formula	space group	case	theory	surface formation energy [J/m^2]
Au₄Al	Cmmm	(010) face, 14.6 Å film	PBEsol	1.15